{"formula": "NpTl2GeSe4", "sg": "#10", "xc": "r²SCAN+rVV10", "hole mass (at 6° from [101]) [m_e]": 0.32, "hole mass (along b) [m_e]": 0.35, "hole mass (along [10−1]) [m_e]": 1.8}
{"formula": "Pd2MgP", "sg": "#62", "xc": "DFT (r2SCAN)", "states at the Fermi level per eV per atom of its element (Pd 4d)": 0.21, "states at the Fermi level per eV per atom of its element (P 3p)": 0.35}
{"formula": "Sn4CuPdBa2", "sg": "#38", "xc": "DFT (r2SCAN)", "plasma frequency [eV]": 3.89, "rms Fermi velocity [×10⁵ m/s]": 6.16, "resistivity times mean free path [×10⁻¹⁶ Ω m²]": 20.7, "lowest plasma frequency [eV]": 2.93, "highest plasma frequency [eV]": 4.52, "resistivity times mean free path along best axis [×10⁻¹⁶ Ω m²]": 15.0}
{"formula": "V5MoGe2", "sg": "P-4m2", "xc": "DFT (r2SCAN)", "interband ε2 (0.5 eV)": 68, "interband ε2 (0.75 eV)": 56, "interband ε2 (1 eV)": 44, "interband ε2 (1.25 eV)": 48, "interband ε2 (1.5 eV)": 39, "interband ε2 (2 eV)": 33}